First-principles data

At the r2SCAN+rVV10 level, yttrium- and hydrogen-doped tetragonal Hf$_{0.5}$Zr$_{0.5}$O$_2$ (space group P42/nmc) with Y on 3.12% of the cation sites and H on 1.56% of the anion sites (zero stress, one Zr$_{16}$Hf$_{15}$YO$_{63}$H special quasirandom structure (SQS)) (remark: not checked against measurements) shows an orientationally averaged ε$_∞$ of 4.93. At the DFT-PBEsol level, polar Pca2₁ HfO$_2$ with cation-site fractions of 3.12% Sc and 3.12% Nb (zero stress, one Hf$_{30}$ScNbO$_{64}$ special quasirandom structure (SQS)) (remark: not checked against measurements) shows an orientationally averaged ε$_∞$ of 5.21. At the DFT-PBEsol level, (Ga, Ta)-codoped t-ZrO$_2$ (P42/nmc) with dopants on 3.12% and 3.12% of cation sites, respectively (zero stress, one Zr$_{30}$GaTaO$_{64}$ special quasirandom structure (SQS)) (remark: not checked against measurements) shows an orientationally averaged ε$_∞$ of 5.57. At the DFT (LDA) level, monoclinic (P21/c) ZrO2 with Mg on 3.12% of the cation sites and W on 3.12% of the cation sites (stress-free, one quasi-random Zr30MgWO64 cell) (remark: not checked against measurements) shows an orientationally averaged ε$_∞$ of 5.34. At the DFT-PBEsol level, ZrO$_2$ in the tetragonal P42/nmc structure with In replacing 6.25% of the cations, charge-balanced by vacancies on 1.56% of the O sites (Zr$_{30}$In$_2$O$_{63}$ SQS supercell, one configuration, matched to the polar phase's (001) plane at -2% biaxial strain, own lowest-energy orientation) (remark: not checked against measurements) shows an orientationally averaged ε$_∞$ of 5.55. According to r2SCAN+rVV10, polar orthorhombic (Pca21) Hf0.5Zr0.5O2 with Dy on 12.5% of the cation sites and compensating vacancies on 3.12% of the O sites (stress-free, one quasi-random Hf14Zr14Dy4O62 cell) (remark: not checked against measurements) has an orientationally averaged ε$_∞$ of 4.75. At the DFT-PBEsol level, tetragonal (P42/nmc) Hf0.5Zr0.5O2 with Ge on 6.25% of the cation sites (stress-free, one quasi-random Hf15Zr15Ge2O64 cell) (remark: not checked against measurements; the cell is held, and may deform if free) shows an orientationally averaged ε$_∞$ of 5.32. According to DFT (LDA), ZrO$_2$ in the tetragonal P42/nmc structure with Al replacing 6.25% of the cations, charge-balanced by vacancies on 1.56% of the O sites (Zr$_{30}$Al$_2$O$_{63}$ SQS supercell, one configuration, matched to the polar phase's (111) plane at +1% biaxial strain, own lowest-energy orientation) (remark: not checked against measurements) has an orientationally averaged ε$_∞$ of 5.42.